First-principles data

| Formula | Space group | Functional | Polycrystalline longitudinal elastic wave velocity vl [km s⁻¹] | Polycrystalline transverse sound velocity [km s⁻¹] | Debye temperature ΘD from the average sound velocity [K] |
|---|---|---|---|---|---|
| monoclinic In₂Ga₂P₂SbAs | #8 | PET-OMAD-S+D3(BJ) (machine-learned potential) | 4.324 | 2.270 | 259.9 |